DFT results

1. hexagonal InPbAsI$_2$ in P-6m2: rVV10 lowest ω$_{opt}$(Γ) (< 0 if imaginary) -102.8 cm⁻¹